Simulation summary

r²SCAN on r²SCAN+rVV10 geometries gives a surface Mo atom (bonded to H and 10 Mo, and to Si of the adsorbate; 0.1 Å above the adsorbate-free surface's top heavy atom; one of 5 alike) beside reacted trisilylamine (split into H7NSi3 (on Mo) and 2 × H (on Mo)) on Mo(110) (clean surface) (surface coverage 0.89 nm⁻²) (remark: other products may be lower) a ground-state Bader charge of Mo of 0.14 e, a Bader charge of Mo with the core hole (hole charge included) of -0.33 e and a range of initial-state Mo 3d5/2 core-level shifts among like atoms (max − min) of 0.26 eV.